First-principles data

[DFT-PBEsol] TiSiN2O(010) surface (space group Cc), 11.6 Å film: electron affinity = 3.34 eV
[DFT-PBEsol] LaAlH6 (space group R-3m), (11-20) surface, 16.1 Å film: electron affinity = 3.25 eV
[DFT (LDA)] Hg4ZnSeTe4(11-20) surface (space group R3m), 9.0 Å film: electron affinity = 4.34 eV
[TPSS] HP3-silicon(IV) sulfide(110) surface, 13.4 Å film: electron affinity = 4.23 eV
[HSE06@PBE] 4H-stannic sulfide (space group P6_3mc), isolated sheet, 3 layers: electron affinity = 5.10 eV [expt.: SnS2 (P-3m1): electron affinity 4.24 eV]
[rev-vdW-DF2] WMoS3Te (space group Pm), isolated sheet, 1 layer (remark: doubtful): electron affinity = 4.56 eV
[DFT-PBEsol] WSiC2(11-20) surface (space group R3m), 6.2 Å film: electron affinity = 4.78 eV
[DFT-PBEsol] TiBi2AlO6(11-20) surface (space group R-3), 11.1 Å film: electron affinity = 3.68 eV
[r²SCAN+D3(BJ)] KNa2Cl3(010) surface (space group Immm), 11.8 Å film: electron affinity = 0.91 eV
[DFT (LDA)] rutile germanium(IV) oxide(001) surface, 4.3 Å film: electron affinity = 6.32 eV
[DFT-PBEsol] CuPt-ordered Ga0.5Al0.5As(11-20) surface, 8.0 Å film: electron affinity = 4.21 eV
[DFT (r2SCAN)] ordered Si0.5Ge0.5O2(100) surface (space group P2_1), 13.0 Å film: electron affinity = 5.16 eV